First-principles data

Within DD-r2SCAN, interstitial Hf in monoclinic HfO2 (P21/c) (net spin 1 μB at charge +3 and 0 μB at charge +2) (remark: the host also self-traps holes; such values missed their lab check) is found to have a vertical emission energy if radiative (hole capture at charge +2) of 3.62 eV and a vertical photoionization energy (hole release from charge +3) of 5.31 eV.